compound & symmetry & functional & shear modulus [GPa] & Young's modulus [GPa] & observed \\
\hline
kaolinite (Al2Si2O5(OH)4) & - & r²SCAN+rVV10 & 29 & 76 & shear modulus 19.7 GPa (kaolinite), Young's modulus 51.97 GPa (kaolinite) \\
La2PtZn & P21/m & DFT (r2SCAN) & 13 & 37 & - \\
In2Te2S & R3m & r²SCAN+rVV10 & 11 & 29 & - \\
Cd4MnTe5 & I-4 & r²SCAN+rVV10 & 13 & 36 & - \\